Calculated properties

With HSE06, we obtain for C on O's site in monoclinic ZrO2 in P21/c (on the O site with 3 Zr neighbours at a mean 2.09 Å, net spin 2 μB at charge +2 and 1 μB at charge +1, in a metastable form at charge +1) (remark: one charge is never the lowest (negative U); the spin is unsure) a ΔQ (+2/+1) of 2.07 amu^½ Å and a maximum atomic displacement between charge states +2 and +1 of 0.12 angstrom.
With DD-PBE0 on HSE06 geometries, we obtain for W(Ga) in hexagonal GaN (charge +2, spin 1/2, about Cs symmetry, nucleus: Ga with 4 N at 1.92 to 2.01 Å, 3.23 Å from the atom with the most spin) (remark: the isotropic part lacks core polarization) an isotropic hf interaction constant a of ⁶⁹Ga of 139 MHz and an anisotropic part (A∥ − a_iso)/2 of the ⁶⁹Ga hyperfine interaction of 7.05 MHz.